Simulation summary

Cu2PSe4 (I-42m) by MS-B86bl -> electronic density of states near the Fermi level (within about 0.2 eV) 0.855 states/eV per atom
Ag4Cu intermetallic, (0001)-oriented slab, roughly 11 Å in thickness, a {111} face of the cubic parent, outermost silver substituted with gold by HISS -> electronic density of states near the Fermi level (within about 0.2 eV) 0.232 states/eV per atom
Mg4ScZn5 intermetallic (P4/mmm), (110) surface plane, slab thickness = 9.2 Å by DFT-PBEsol -> electronic density of states near the Fermi level (within about 0.2 eV) 0.479 states/eV per atom
TiIrAl2 intermetallic (I-4m2), (100) surface plane, slab thickness = 11.7 Å by rVV10 -> electronic density of states near the Fermi level (within about 0.2 eV) 0.527 states/eV per atom
lithium ruthenium oxide (LiRuO3) (R-3c) by DFT-r2SCAN -> electronic density of states near the Fermi level (within about 0.2 eV) 0.552 states/eV per atom
vanadium palladium silver sulfide (V2PdAgS4) (P-3m1), (11-20) surface plane, slab thickness = 6.2 Å by DFT-PBEsol -> electronic density of states near the Fermi level (within about 0.2 eV) 0.439 states/eV per atom
niobium ruthenium germanide (NbRu3Ge2) (P4/mmm), (101) surface plane, slab thickness = 8.6 Å by DFT-r2SCAN -> electronic density of states near the Fermi level (within about 0.2 eV) 0.572 states/eV per atom
W2MoGe2Si4(110) surface (I4mm), slab thickness = 6.9 Å by rev-vdW-DF2 -> electronic density of states near the Fermi level (within about 0.2 eV) 0.718 states/eV per atom